Simulation summary

hydroxylated (0001) surface of wurtzite ZnO with 5.6 bridging OH groups per nm², Si atom (bonded to 4 F, and to O of the surface) of intact adsorbed SiF4, coverage 0.92 × 10¹⁴ cm⁻²
functional: r2SCAN+rVV10
remark: the slab has an unscreened polarization field; a bond of the surface opens
minimum bond distance r_min(Si–F): 1.58 angstrom
maximum Si–F bond length: 1.68 angstrom
d(Si–O_surf): 1.70 angstrom
height relative to the topmost heavy atom of the surface before adsorption: 1.1 angstrom